First-principles data

Q: What does r2SCAN give for Na2HoSbS4 (space group P2/m)?
A: The effective mass of electrons is 0.42 mₑ.

Q: What does r2SCAN+rVV10 give for PbSn3S4 (space group Pm)?
A: The conduction-band effective mass at 18° from [10−1] is 0.088 mₑ, the electron mass parallel to the b-axis is 0.74 mₑ and the effective mass of electrons in the [101] direction is 1.1 mₑ.

Q: What does r2SCAN give for AuTa2 (space group P4_2/mnm)?
A: The tantalum 5d density of states at the Fermi energy per eV per tantalum atom is 0.91 and the gold 5d density of states at the Fermi energy per eV per gold atom is 0.19.

Task: estimate the r2SCAN result for CdCuPr (space group P-62m).
Answer: (ρλ)_max (worst transport axis) 18.7 ×10⁻¹⁶ Ω m²

Task: estimate the r2SCAN result for Na2PaPuS4 (space group P2/m).
Answer: Pa-projected spin moment magnitude from a calculation with spin-orbit coupling 1.02 μB, Pu-projected spin moment magnitude from a calculation with spin-orbit coupling 4.75 μB and total spin magnetization with SOC 6.77 μB per formula unit

Task: estimate the r2SCAN+U result for Br5Cs2OU (space group I4mm).
Answer: maximum spin moment within an atomic sphere 0.80 μB

Task: estimate the HSE06 result for Ba2Mn2S5 (space group P4/mmm).
Answer: calculated Eg 0.00 eV

Q: What does r2SCAN give for FeCo6Ni (space group Amm2)?
A: The magnetic moment is 1.76 Bohr magnetons per atom.

Q: What does r2SCAN give for Au2Cu3La (space group P6/mmm)?
A: The absolute value of the nuclear quadrupole coupling constant of copper is 31.3 MHz and the highest zero-field quadrupole resonance frequency of the Cu nuclei is 15.7 MHz.

Q: What does r2SCAN give for BiCu2AlS4 (space group I-42m)?
A: The formation energy per atom is -0.59 eV atom⁻¹.

Task: estimate the r2SCAN+rVV10 result for FeIn2Te4 (space group I-42m).
Answer: calculated Eg^dir 0.63 eV and calculated band gap including spin-orbit coupling 0.53 eV

Q: What does r2SCAN give for CeCu2LiP2 (space group P-3m1)?
A: The distance between the nearest copper and phosphorus atoms is 2.37 Å, the distance between the nearest lithium and copper atoms is 2.55 Å and the distance between the nearest cerium and phosphorus atoms is 2.97 Å.